First-principles data

DFT-PBE predicts that a two-dimensional (2D) nanosheet of Bi2La2O2SSe3 has a ⟨dNN⟩ of 2.586 Å, a vertical distance between the top and bottom atoms of 11.85 Å, a unit cell dimension a of 4.115 Å, an average S nearest-neighbor distance of 2.514 Å and an average Se nearest-neighbor distance of 2.865 Å.
SevenNet-0 (machine-learned potential) predicts that BaBiSbSr3 in Imm2 has a formation energy per atom of -0.8 eV atom⁻¹.
DFT (r2SCAN) predicts that the (100) surface of Al4NiZn in I422 (slab thickness = 9.1 Å) has a work function Φ of 4.2 eV.
SCAN predicts that Si8TaTiZr2 in Cm (remark: doubtful: it includes the strain energy of another functional's geometry) has a formation energy per atom of -0.5 eV atom⁻¹.
DFT (LDA) gives O replacing C (O_C) in CFe4 in Pm-3m (O doping level: 25%) a unit cell dimension a of 3.656 Å.
vdW-DF-cx predicts that a neutral Ni-site vacancy (V_Ni) in Cu7Ni in Fm-3m (32-atom supercell) has a D(E) averaged from about 0.4 eV below to about 0.4 eV above EF of 0.376 states/eV per atom.
r2SCAN+rVV10 predicts that Sb replacing Te (Sb_Te) (3-fold site) in Bi2GeTe4 in R-3m (1 of 16 replaced) has a unit cell dimension a of 4.319 Å, a c lattice constant of 41.69 Å, an average bond length at the dopant site (3 nearest neighbors) of 3.004 Å and a change in cell volume per atom of -1.627 %.
When undoped In2Se4Zn (thiogallate, I-4) is measured, the band gap is 1.74 eV (300 K, indirect, optical). HSE06@PBE predicts that Mg replacing Zn (Mg_Zn) in In2Se4Zn in I-4 (+0.75% (001) epitaxial strain, dopant fraction 1/5) has a computed largest energy gap near the Fermi level of 1.857 eV and a computed ε(lowest unoccupied) − ε(highest occupied) of 1.857 eV.
DFT-PBEsol gives CdZn5S3Se3 in P3m1 (remark: doubtful) a one-third of the trace of the high-frequency dielectric tensor of 6.958 and a zero-frequency electronic refractive index (directional average) of 2.638.
PET-OMAD-S (machine-learned potential) gives InGaAlAs3 in P3m1 a lowest Γ-point phonon frequency excluding acoustic modes (imaginary reported as negative) of 40.75 1/cm.
DFT-PBE gives a sheet of SbVSe4 in P2/m (1 layer) a total magnetic moment per atom of 0.2 μB per atom.
hybrid DFT (HSE06) predicts that the (100) surface of InLi2O4Sc in I-4m2 (slab thickness = 6.4 Å) has a CBM depth below vacuum of 2.1 eV.
DFT (r2SCAN) predicts that a neutral Ge-site vacancy (V_Ge) (next to 1 C) in CGe2Si in P3m1 (32-atom cell, μi = μi(pure element)) has a defect formation energy of 0.2 eV.
MACE-MPA-0 (machine-learned potential) predicts that a neutral Ge-on-Te antisite (Ge_Te) (site 3 of 3) in Ge3PbTe4 in Cm (24-atom cell, μi = μi(pure element)) has a defect formation energy of 1.3 eV.
DFT (LDA) predicts that a neutral Ga-site vacancy (V_Ga) (site 2 of 4) in Al2Ga4N5P in P3m1 (36-atom supercell) has a D(E) averaged from about 0.4 eV below to about 0.4 eV above EF of 0.166 states/eV per atom.
GFN1-xTB (tight binding) gives In replacing Ge (In_Ge) (site 5 of 5) in Ge5Si7 in P1 (1 of 10 replaced) a computed ε(lowest unoccupied) − ε(highest occupied) of 0.000 eV.